a-SiO₂/mostly crystalline HfO₂ interface with a 75/25 Mg/Ba mixed-oxide layer
functional: r2SCAN with HSE06's opening
remark: a learned potential made the glass
theoretical band gap E_g of the slab: 4.863 eV

V₂C(110)/TiCoSb(110) junction
functional: r2SCAN+rVV10
shortest interfacial contact distance: 2.17 Å
interface dipole: -0.17 eV

Tb(101̄0)/NaTmS₂(101̄4) interface
functional: r2SCAN+rVV10 with HSE06 band edges
remark: this method failed a lab check: a barrier's change between two metals on one substrate; 4f levels left out
n-type Schottky barrier: 0.18 eV
p-type Schottky barrier: 2.99 eV

Au₂Ga/SiGe(110)
functional: r2SCAN with HSE06 band edges
remark: this method failed its lab check
n-type Schottky barrier: 0.89 eV
p-type Schottky barrier: 0.14 eV

a-Be₀.₉Ba₀.₁O/4H-SiC interface
functional: r2SCAN with hybrid band edges
remark: a learned potential made the glass
valence-band edge of the semiconductor above that of the insulator: 2.663 eV

YPb₃/AlN(101̄0)
functional: r2SCAN meta-GGA
interface energy per unit area: 1.20 J/m^2

a-Mg₀.₇Hf₀.₃O₀.₉₅N₀.₂₄/Si interface
functional: r2SCAN with hybrid band edges
remark: a learned potential made the glass; this method failed its lab check
conduction-band edge of the insulator above that of the semiconductor: 1.097 eV
valence-band edge of the semiconductor above that of the insulator: 2.432 eV

GaP(111)B/AlAs(111)A junction, lattice match 3
functional: r2SCAN+rVV10
reversible work per unit area to separate the interface into two free surfaces: 2.49 J/m^2
shortest interfacial contact distance: 2.36 Å
interface dipole: 0.41 eV